DFT results

Crystal	System	Method	Remark	Minimum segregation energy over all sites, relative to a substitutional site in bulk CoSi (negative if bound) [eV]
Cu substituting for Co at the B20 CoSi(001)/O-terminated α-quartz SiO₂(0001) coincidence interface	one solute atom per 1.54 nm², matched at 8:7 surface cells, rotated by 0°, SiO2 strained by 2.9% and 1.8%	r2SCAN	not checked against measurements; an idealized interface, with no sites tried inside the SiO2; the partner has distorted; r2SCAN probably overstates its magnetism; the host has moments that may be an artifact; the interface was relaxed in a higher electronic state	-1.17